Q: What does DFT (PBEsol) give for monoclinic ordered NbAs0.25P0.75 (C2, no. 5) (remark: doubtful: it includes the strain energy of another functional's geometry)?
A: The enthalpy of formation is -0.98 eV atom⁻¹.